{"formula": "aminated monoclinic HfO₂(001) with 3.8 × 10¹⁴ cm⁻² bridging NH₂ and 3.8 × 10¹⁴ cm⁻² bridging OH", "case": "reaction [C6H6N]* + MoO2Cl2 → Cl* + [C6H6N]MoO2Cl at a full inhibitor layer of aniline (bound by aniline + NH2* → C6H6N* + NH3; 3.8 per nm²), at a gas pressure of 10 Pa, in a 1.06 nm² simulation cell", "xc": "transition-state theory on HSE06-D3(BJ)//r2SCAN+rVV10", "remark": "not checked against measurements; the slab has a lower form; with estimated vibrations", "activation energy from the local Arrhenius slope for gaseous product desorption at 400 °C [eV]": 1.09, "common logarithm of k_des in s⁻¹ for the volatile product at 400 °C": 10.7}